DFT results

Co2PtGa3 (P4/mmm); r²SCAN+rVV10; cell volume per atom: 12.5 Å³ per atom